crystal & space group & functional & net magnetic moment [μB/atom] \\
\hline
FeIrB & Fdd2 & r2SCAN meta-GGA & 0.97 \\
CsPuIrO6 & C2/m & r2SCAN meta-GGA & 0.09 \\
C26H28CoN2O10 & P-1 & r2SCAN+rVV10 & 0.04 \\
GdPdIn & P-62m & r2SCAN meta-GGA & 2.49 \\
NaNiGaF6 & P4_2nm & r2SCAN+U & 0.00 \\
Sc5Al2Sn & I4/mcm & r2SCAN meta-GGA & 0.00 \\
Ba2TiAs2 & Ibam & r2SCAN+rVV10 & 0.00 \\
Cs2ScV3F12 & R-3m & r2SCAN+U & 0.44 \\